Computed values

BaAg6O4 in Pnna / DFT-r2SCAN / highest phonon frequency 537 cm-1 / highest longitudinal phonon frequency at gamma 537 cm-1 / mean phonon frequency 198 cm-1 / Debye temperature of the mean phonon frequency 380 K / widest phonon gap 72 cm-1 / zero point energy 36.8 meV/atom
CuBiS in P1 / DFT-r2SCAN (remark: may be too low, without LO-TO splitting) / highest phonon frequency 325 cm-1
AgSrF4 in C2/m / DFT-r2SCAN / highest phonon frequency 469 cm-1 / highest longitudinal phonon frequency at gamma 469 cm-1 / mean phonon frequency 219 cm-1 / Debye temperature of the mean phonon frequency 421 K / widest phonon gap 17 cm-1 / zero point energy 40.8 meV/atom
UCa2K3Te6 in C2/m / r2SCAN+rVV10 (remark: may be too low, without LO-TO splitting) / highest phonon frequency 197 cm-1